First-principles data

Q: What does rev-vdW-DF2 give for Pd in place of one N atom 4.3 Å below the TiN(100) surface?
A: The vertical position of Pd above the clean surface's outermost atoms is -4.18 Å, the distance of Pd from the ideal lattice position is 0.12 Å, the nearest Pd–Ti separation is 2.33 Å, the partial charge on Pd from Bader analysis is -1.02 e and the maximum host-atom displacement is 0.40 Å.